When an O atom (neighbours Zn at 1.88 Å (which has 4 O), In at 2.15 Å (5 O), In at 2.21 Å (6 O), In at 2.49 Å (6 O)) in amorphous InGaZnO4 cooled from the melt at 270 K/ps (quenched structure 4, no defects, broadening of 1 eV, energy axis shifted so the ZnO peak matches experiment) is calculated with r²SCAN with half a core hole (remark: not checked against measurements; a learned potential made the glass), the O K-edge XAS peak cross-section (1st of 4 peaks) is 0.98 Mb, the O K-edge absorption cross section at the 2nd of 4 peaks is 1.06 Mb, the O K-edge XANES peak cross-section (peak 3 of 4) is 0.87 Mb and the photoabsorption cross-section σ at O K-edge peak 4 of 4 is 0.47 Mb.